First-principles data

* UZnCaO₅ (C2/c): r2SCAN density 6.04 g/cm³, energy above competing phases 109 meV/atom, cohesive energy 5.81 eV/atom
* Au₃SeF (P3m1): r2SCAN+rVV10 density 8.40 g/cm³, cohesive energy 3.04 eV/atom
* CeHSe (I41md): r2SCAN density 6.35 g/cm³, energy above competing phases 19 meV/atom, cohesive energy 4.59 eV/atom
* LaTi3O6 (Cm): r2SCAN+U density 5.34 g/cm³, energy above competing phases 53 meV/atom